Computed values

Calculations on dimorphite (As4S3) with r²SCAN yield a calculated E_g^dir of 2.55 eV. With HSE06, we obtain for Na8GaAl4HSi6BO26F (space group P1) a calculated E_g^dir of 4.99 eV and a calculated band gap with SOC of 4.99 eV. Calculations on GaO4Sb (space group I41md, no. 109) with HSE06 yield a calculated E_g^dir of 2.84 eV and a calculated band gap with SOC of 2.84 eV. With r²SCAN, we obtain for Al4C4Hf (space group R-3m, no. 166) a calculated E_g^dir of 0.98 eV. Calculations on Li5CuS3 (space group Imm2) with HSE06 yield a calculated E_g^dir of 3.56 eV, a calculated density of 2.41 g/cm3 and an energy above the convex hull of competing phases of 4 meV per atom. Calculations on Cs4Co2W2N7 (space group P-1) with HSE06 yield a calculated E_g^dir of 1.43 eV. With r2SCAN+U, we obtain for GaO4V (space group P-1, no. 2) a calculated E_g^dir of 3.59 eV. With r2SCAN+U+rVV10, we obtain for Cu5O6Ta (space group C2/c, no. 15) a calculated E_g^dir of 1.46 eV.